{"formula": "Cd3 Pd3 Sb2", "sg": "Pm", "case": "+2% biaxial strain in the (010) plane", "xc": "DFT-LDA", "density of states at the Fermi energy [states/eV per atom]": 0.408, "strain energy [meV/atom]": 4.812, "mean in-plane stress σ∥ (positive = tensile) [GPa]": 1.842}